ordered In0.75Ga0.25N (No. 8), ordered, space group Cm, 46% unlike pairs / GGA-PBEsol (remark: doubtful: it relaxed to a cell whose proportions differ from the given one's by over 8%) / energy per atom referenced to the Cm-ordered phase with 42% unlike pairs -12.44 meV/atom
Cd2ZnSe3 (No. 119) / RPBE / mean atomic volume 28.6 A^3/atom
ordered Al0.25In0.75As (No. 215), under +4.5% shear between [110] and [001] / HSE (remark: doubtful: the step to a band edge, which was taken from another method's bands, may not hold here) / theoretical lowest direct bandgap 0.610 eV
Si2CGe (No. 156) / PET-OMat-S (machine-learned potential) (remark: without LO-TO splitting) / maximum zone-center phonon frequency (no LO-TO splitting) 678 cm-1
ZnBi2S4, isolated sheet / GGA-PBEsol / average nearest-neighbour interatomic distance 2.643 Å / height difference Δz between the highest and lowest atoms 9.418 Å / lattice parameter a 3.877 Å / mean Zn-site bond distance (CN = 6) 2.581 Å
zinc(II) oxide (No. 194) / PBEsol+D3(BJ) / relative energy vs. the P42/mnm polymorph 261.6 meV/atom
ZrW2TiSi4 (No. 6), (001)-plane biaxial strain: -0.75% / GGA-PBE / mean atomic volume 15.1 A^3/atom
Ba2SrTi3O9 (No. 65) / LAK / electron band mass 0.67 m_0
SrAl2ZrO6 (No. 155), at a pressure of 6 GPa / LAK / theoretical lowest direct bandgap 4.087 eV
lutetium trifluoride (No. 165) / HSE06@PBE / theoretical lowest direct bandgap 10.82 eV
Y2ScInN4 (No. 47), under +6.75% shear between [100] and [010] / r2SCANh / theoretical lowest direct bandgap 1.507 eV
W5Co (Cmmm), at 5 GPa / GGA-PBEsol / theoretical energy gap 0.00 eV
Sr2CoO2Br2 (No. 139) / PBE+D3(BJ) / magnetic moment per atom 0.34 μB per atom
Cs2PdF6 (No. 225), ε_[111] = +2%, uniaxial / HSE06@PBE / theoretical lowest direct bandgap 4.588 eV
nickel(IV) oxide (No. 227), (001)-plane biaxial strain: -1% / GGA-PBE / mean atomic volume 10.5 A^3/atom
spinel magnesium gallium oxide (No. 227), (001)-plane biaxial strain: +1.5% / GFN1-xTB (tight binding) / mean atomic volume 11.1 A^3/atom